DFT results

crystal & space group & experimental value & method & remark & formation energy from the elements [eV atom⁻¹] \\
\hline
SiC (silicon carbide) & Pm, No. 6 & SiC (phase not stated): formation enthalpy -65.3 kJ/mol (298 K) & DFT-PBEsol & - & 0.65 \\
Ti8Si5Ge3 & Pm & - & MACE-MPA-0 (machine-learned potential) & - & -0.60 \\
Br$_3$PSc$_2$ & P4/mmm, No. 123 & - & revPBE & - & -1.24 \\
ZrTi3Si4 & Pmmm & - & WC & doubtful: it includes the strain energy of another functional's geometry & -0.58 \\
AlAuS$_2$ & P-3m1, No. 164 & - & DFT-r2SCAN & - & -0.49 \\
InLiSe & C2/m, No. 12 & - & DFT-PBE & doubtful: it includes the strain energy of another functional's geometry & -0.53 \\
Al$_2$Ga$_4$N$_5$P & P3m1, No. 156 & - & DFT-PBEsol & doubtful: it includes the strain energy of another functional's geometry & -0.65 \\
Sm2Mn3Ir9 & Cmcm & - & DFT-PBE & - & -0.25 \\
CoNi$_3$Si$_8$ & Cmmm, No. 65 & - & PET-OMat-S (machine-learned potential) & - & -0.40 \\
BiF$_5$Li$_2$ & I4/m, No. 87 & - & SevenNet-l3i5+D3(BJ) (machine-learned potential) & - & -2.71 \\
beta-magnesium arsenide & - & Mg3As2 (phase not stated): formation enthalpy -371.5 kJ/mol (298 K) & DFT-r2SCAN & - & -0.77 \\
C40 VSi2 & P6422 & formation enthalpy -30 kcal/mol (298 K) & DFT-PBEsol & - & -0.59 \\
NbO$_6$Pb$_2$Sn & P4mm, No. 99 & - & DFT-PBEsol & - & -1.79 \\
Mo$_3$S$_8$Ti & P-6m2, No. 187 & - & rev-vdW-DF2 & - & -1.12 \\
Ru2NiSi6 & Immm & - & DFT-PBEsol & - & -0.43 \\
AsGaIn$_4$Sb$_4$ & R-3m, No. 166 & - & SCAN & doubtful: it includes the strain energy of another functional's geometry & -0.02 \\